Simulation summary

| Formula | Case | Theory | Remark | Harmonic wavenumber [cm⁻¹] | Anharmonic frequency (Morse estimate) [cm⁻¹] | Harmonic wavenumber ν̃ of the deuterated analogue (D instead of H) [cm⁻¹] |
|---|---|---|---|---|---|---|
| a-SiO₂ terminated by OH at an areal density of 4.1 nm⁻² | band of the O-H stretch of OH bonded to Hf (one mode per cell) at the reacting site after the step (O)2Hf(NEtMe)2* + H2O → (O)2Hf(NEtMe)(OH)* + HNEtMe (earlier: Hf(NEtMe)4 binds at O-H and loses NEtMe as HNEtMe, then the grafted group loses NEtMe as HNEtMe to another O-H), 1.5 nm² supercell | r²SCAN+rVV10 | such values missed their lab check in r2SCAN+rVV10; one small patch, and a learned potential made the glass; the product may have lower forms | 3909 | 3723 | 2850 |